Simulation summary

Within DFT (PBEsol), F substituting for Cu at the Σ5 (310)[001] symmetric tilt grain boundary in fcc Cu (one F atom per 0.20 nm² of boundary, pulled along its normal at 0 K with the lateral lattice held, 40-site bicrystal 3.6 Å across at its narrowest with boundaries 12 Å apart) (remark: not checked against measurements; usually a few % past an instability) is found to have an ideal tensile strength (maximum normal stress) of 13.5 GPa.
Within PBE0-D3(BJ)//ωB97X-D3(BJ), the gas-phase reaction Ru(chd)(CO)2 + Si(OH)2(OSiH3)2 → RuH(OSi(OH)(OSiH3)2)(chd)(CO)2 (second reactant: a molecular model of a geminal silanol; surface modeled: silica; chd: 1,3-cyclohexadiene) (remark: not checked against measurements; the new group bends back onto the metal, which a surface may not allow) is found to have an enthalpy change from reactants to products at 298 K of -43.2 kJ mol⁻¹.
A C atom (in C12H10Co2O6; bonded to H, C and 2 Co) of reacted dicobalt hexacarbonyl tert-butylacetylene (rearranged) on bare (1̄11) surface of monoclinic ZrO₂ (coverage 0.75 per nm²) was studied in PBEsol ΔSCF on r²SCAN+rVV10 geometries (remark: not checked against measurements; other products may be lower), where its core-level C 1s binding-energy shift (relative to C bonded to H, C and 2 Co in gaseous CCTBA) equals -0.29 eV.
An N atom (bonded to 4 Ga at 1.93 to 1.97 Å; 2.3 Å from the defect's centre; 3.8 Å into the Al0.25Ga0.75N from the interface at the metal face (0001) of Al0.25Ga0.75N) at interstitial H (charge -1; 5.1 Å into the Al0.25Ga0.75N from the interface at the metal face (0001) of Al0.25Ga0.75N) in a stack of Si₃N₄/Al₀.₂₅Ga₀.₇₅N stack with interfaces on the polar Al₀.₂₅Ga₀.₇₅N faces was studied in HSE06 hybrid DFT (remark: one small model of the interface), where its ground-state intrinsic atomic orbital charge q_IAO of N equals -0.85 e.